Within harmonic transition-state theory on RPBE//rev-vdW-DF2, the surface reaction CH3CH(CH3)OH* → CH3C(CH3)OH* + H* over Mo(110) in the presence of 2.3 adsorbed acac groups per nm² (1.75 nm² cell, acac: acetylacetonate) (remark: the layer has a lower arrangement that the search missed; the barrier may be too high, as the path starts above the reactants' lowest state; may be too fast, as any rise to the separated fragments isn't counted; the reactant is unbound in this method, so this means little) is found to have a log10 k_fwd (s⁻¹) at 200 °C of 0.5, a log10 k_fwd (s⁻¹) at 300 °C of 2.8 and a log10 k_fwd (s⁻¹) at 400 °C of 4.3. the elementary step SiHI2* → SiHI* + I* on the Si-terminated (210) surface of TiSi (cell with b < c < a) was studied in harmonic transition-state theory on rev-vdW-DF2 (remark: this method missed its lab check on barriers; a bond is so stretched that an adsorbate may be little more than its pieces; no saddle, as the path falls straight to the products), where its log10 k_fwd (s⁻¹) at 200 °C equals 12.0 and its log10 k_fwd (s⁻¹) at 300 °C equals 12.1. Within harmonic transition-state theory on r2SCAN+rVV10//rev-vdW-DF2, the reaction Ru(acac)3* → Ru(CH3C(O)CC(CH3)O)(acac)2* + H* on Al-terminated RuAl(100) precovered with 4.3 C2H5 per nm² (1.61 nm² cell, acac: acetylacetonate) (remark: the same calculation in rev-vdW-DF2 missed its lab check on clean surfaces' barriers; may be too fast, as any rise to the separated fragments isn't counted) is found to have a log10 k_fwd (s⁻¹) at 200 °C of -10.4, a log10 k_fwd (s⁻¹) at 300 °C of -6.2, a log10 k_fwd (s⁻¹) at 400 °C of -3.2 and a log10(reaction probability per collision from the gas) at 300 °C, site blocking by the layer ignored of -21.8. Within harmonic transition-state theory on RPBE//rev-vdW-DF2, H loss from adsorbed AlH(CH3)2 to give Al(CH3)2* and H* on the Al/Rh termination of RhAl(110) in the presence of preadsorbed Rh (15.8 atoms nm⁻²) (A = 1.01 nm²) (remark: a bond is so stretched that an adsorbate may be little more than its pieces; a pose with a barely broken bond is lower; an adsorbed state may be short-lived; it may split as it lands) is found to have a log10 k_fwd (s⁻¹) at 200 °C of 11.7, a log10 k_fwd (s⁻¹) at 300 °C of 12.0 and a log10 k_fwd (s⁻¹) at 400 °C of 12.2. the reaction CH3C* → CH3* + C* on Al/Cu-terminated η2-CuAl(001) (axes b < c < a) was studied in harmonic transition-state theory on r2SCAN+rVV10//rev-vdW-DF2 (remark: the same calculation in rev-vdW-DF2 missed its lab check on barriers), where its log10 k_fwd (s⁻¹) at 200 °C equals -7.9, its log10 k_fwd (s⁻¹) at 300 °C equals -4.3, its log10 k_fwd (s⁻¹) at 400 °C equals -1.7 and its log10 of the reverse rate constant in s⁻¹ at 300 °C, per site at unit coverages equals -1.5. Si3H8(ads) → SiH3SiH2SiH2(ads) + H(ads) on tetragonal WSi2(112) (Si termination, Si precoverage 14.5 nm⁻²) (A = 1.24 nm²) was studied in harmonic transition-state theory on rev-vdW-DF2 (remark: this method missed its lab check on clean surfaces' barriers; the surface itself rearranges; the layer rearranges into a lower form than its reference; an adsorbed state may be short-lived; the barrier may be far too high, as the path may not begin at the reactant's lowest pose; the search may have missed a lower arrangement of the layer), where its log10 k_fwd (s⁻¹) at 200 °C equals 5.3, its log10 k_fwd (s⁻¹) at 300 °C equals 6.4 and its log10 k_fwd (s⁻¹) at 400 °C equals 7.1. the reaction CH3CH(CH3)OH* → CH3C(CH3)OH* + H* on Rh(111) precovered with 1.9 (Cp) per nm² (1.57 nm² cell) was studied in harmonic transition-state theory on rev-vdW-DF2 (remark: this method missed its lab check on clean surfaces' barriers; may be too fast, as any rise to the separated fragments isn't counted), where its log10 k_fwd (s⁻¹) at 200 °C equals 6.3, its log10 k_fwd (s⁻¹) at 300 °C equals 7.5 and its log10 k_fwd (s⁻¹) at 400 °C equals 8.3. the reaction Ni(tmeda)Cl2* + Al(C2H5)2* → Ni(tmeda)Cl* + Al(C2H5)2Cl* on Al-terminated Ni2Al3(10-11) (tmeda: tetramethylethylenediamine) was studied in harmonic transition-state theory on optB88-vdW//rev-vdW-DF2 (remark: the same calculation in rev-vdW-DF2 missed its lab check on barriers), where its log10(k_f/s⁻¹) at 200 °C, per site at unit coverages equals 5.1, its log10(k_f/s⁻¹) at 300 °C, per site at unit coverages equals 6.3, its log10(k_f/s⁻¹) at 400 °C, per site at unit coverages equals 7.1 and its log10 of the reverse rate constant in s⁻¹ at 300 °C, per site at unit coverages equals 1.1. Within harmonic transition-state theory on r2SCAN+rVV10//rev-vdW-DF2, the reaction ZrI4* + H* → ZrI3* + HI* on Al-terminated D023-ZrAl3(110) (remark: the same calculation in rev-vdW-DF2 missed its lab check on barriers; the saddle is only one stage's, and another may be higher; DFT didn't follow the whole path) is found to have a log10(k_f/s⁻¹) at 200 °C, per site at unit coverages of -11.3, a log10(k_f/s⁻¹) at 300 °C, per site at unit coverages of -7.0, a log10(k_f/s⁻¹) at 400 °C, per site at unit coverages of -3.9 and a log10 of the reverse rate constant in s⁻¹ at 300 °C, per site at unit coverages of 10.1. Within harmonic transition-state theory on r2SCAN+rVV10//rev-vdW-DF2, the reaction Co(CO)3(NO)* → Co(CO)3* + NO* on the Al/Co termination of CoAl(110) precovered by H at 4.4 per nm² (A = 0.91 nm²) (remark: the same calculation in rev-vdW-DF2 missed its lab check on clean surfaces' barriers; the program warned about an electronic state; the slab's lower magnetic state isn't used; may be too fast, as any rise to the separated fragments isn't counted) is found to have a log10 k_fwd (s⁻¹) at 200 °C of 2.7, a log10 k_fwd (s⁻¹) at 300 °C of 4.6, a log10 k_fwd (s⁻¹) at 400 °C of 5.9 and a log10(reaction probability per collision from the gas) at 300 °C, site blocking by the layer ignored of 0.0. *Si3H8 + *Br → *SiH3SiH2SiH2 + *HBr over Si-terminated HfSi(210) (cell axes b < c < a) was studied in harmonic transition-state theory on optB88-vdW//rev-vdW-DF2 (remark: the same calculation in rev-vdW-DF2 missed its lab check on barriers; an adsorbate has partly split; close to its periodic image, so may depend on the cell's size; a much lower path may exist; the path's real top is probably higher; only an estimate, as no saddle converged), where its log10(k_f/s⁻¹) at 200 °C, per site at unit coverages equals -12.2, its log10(k_f/s⁻¹) at 300 °C, per site at unit coverages equals -7.5, its log10(k_f/s⁻¹) at 400 °C, per site at unit coverages equals -4.2 and its log10 of the reverse rate constant in s⁻¹ at 300 °C, per site at unit coverages equals 3.2. the reaction Ru(C6H6)(chd)* + O* → Ru(C6H6)* + cyclo[CH(O)CH2CH2CHCHCH]* on Ru(10-11) (chd: 1,3-cyclohexadiene) was studied in harmonic transition-state theory on RPBE//rev-vdW-DF2 (remark: the path may rise further; only an estimate, as no saddle converged), where its log10(k_f/s⁻¹) at 200 °C, per site at unit coverages equals -5.0, its log10(k_f/s⁻¹) at 300 °C, per site at unit coverages equals -1.7 and its log10(k_f/s⁻¹) at 400 °C, per site at unit coverages equals 0.5.